First-principles data

crystal; symmetry; experimental value; functional; remark; formation energy [eV/atom]
rhombohedral AlCSiZr; R3m, rhombohedral; -; DFT-PBEsol; doubtful: it includes the strain energy of another functional's geometry; -0.3
trigonal Si₁₁Sn; P3m1, trigonal; -; DFT-r2SCAN; -; 0.1
RuCoAl2; P4/mmm; -; DFT (LDA); -; -0.6
ZnSnPSb; I212121; -; DFT-PBE; -; -0.1
hexagonal Ag₂CuNbO₄; P6̄m2, hexagonal; -; MACE-MPA-0 (machine-learned potential); -; -1.0
rhombohedral Ag₃Cu₃Sn₂; R3m, rhombohedral; -; PW91; -; 0.1
tetragonal CGe₂SnTa₂; I4̄m2, tetragonal; -; r2SCAN+rVV10; doubtful: it includes the strain energy of another functional's geometry; 0.3
monoclinic HfO₆Si₂; C2, monoclinic; -; DFT-r2SCAN; -; -3.2
β-Ge₃N₄; P6₃/m, hexagonal; Ge3N4 (phase not stated): formation enthalpy = -65.3 kJ/mol (298 K); optB88-vdW; doubtful: it includes the strain energy of another functional's geometry; -0.1
rhombohedral AlAs₃GaIn₂N; R3m, rhombohedral; -; MACE-MPA-0 (machine-learned potential); -; -0.1
HfNbSi4; F222; -; DFT-PBE; -; -0.5
YV8Sb5; Pmmn; -; DFT-PBE; -; 0.0
CuNi; P4/mmm; -; WC; -; 0.0
trigonal EuGeN₂; P3m1, trigonal; -; DFT-PBEsol; -; -0.5
rhombohedral AlGaPSb; R3m, rhombohedral; -; MACE-MPA-0 (machine-learned potential); -; -0.3
Li2VF6; P-3m1; -; DFT-PBE; doubtful: it includes the strain energy of another functional's geometry; -2.9